First-principles data

[r²SCAN] La₂Pt₂O₇ (110) surface [Fd3̄m] (remark: may be polar): specific surface energy = 1.43 J/m^2
[r²SCAN] Ag₁₂PbMg₅Ge₆Se₂₄ (101̄) surface [C2] (remark: perhaps lowered by a distortion): specific surface energy = 0.40 J/m^2
[r²SCAN] titanyl sulfate (100) surface [Pnma]: specific surface energy = 0.48 J/m^2
[r²SCAN] Co₅Si (130) surface [Pmmn]: specific surface energy = 2.00 J/m^2
[r2SCAN+rVV10] tin(IV) fluoride (001) surface [I4/mmm]: specific surface energy = 0.29 J/m^2
[PBEsol] Nb₂CoOsSn₂ (111) surface [I4̄2d], spin-paired calculation: specific surface energy = 2.00 J/m^2
[r2SCAN+rVV10] GdAg₁₁AlAs₃Se₁₆ (101̄) surface [Pm]: specific surface energy = 0.28 J/m^2
[r2SCAN+rVV10] AgGaP2S6 [P21], (10-1) surface (remark: perhaps lowered by a distortion): specific surface energy = 0.37 J/m^2